Simulation summary

Crystal, Symmetry, Method, Result
Zn5GaAl2, Pbam, r2SCAN, absorption of a small sphere in water (400 to 700 nm) 5.3 μm²/μm³; absorption of a small sphere in water (700 to 1350 nm) 0.59 μm²/μm³
C4H12N18O4Zn, P2_1/c, r²SCAN+rVV10, nearest neighbours (O–H) 0.97 Å; nearest neighbours (N–H) 1.05 Å; nearest neighbours (N–N) 1.28 Å; nearest neighbours (C–N) 1.33 Å; nearest neighbours (Zn–N) 2.08 Å
CePtZn, Pnma, r2SCAN, volume 21 Å³/atom
Y2SnF8, C2/m, r2SCAN, mean Bader charge (Y) 2.41 e; mean Bader charge (Sn) 1.70 e; mean Bader charge (F) -0.81 e
Ca2Ni3RhGa4, P-4m2, r2SCAN, states at the Fermi level 0.44 per eV per atom
Mg2PdAu2, C2/m, r2SCAN, states at Fermi level with spin-orbit coupling 0.25 per eV per atom
YbAg3Al2, Cmmm, r2SCAN, nearest neighbours (Al–Al) 2.68 Å; nearest neighbours (Ag–Al) 2.71 Å; nearest neighbours (Yb–Ag) 3.08 Å
Ni15CuAl4, P4/mmm, r2SCAN, mean Bader basin volume (Ni) 12.5 Å³; mean Bader basin volume (Cu) 10.6 Å³; mean Bader basin volume (Al) 4.9 Å³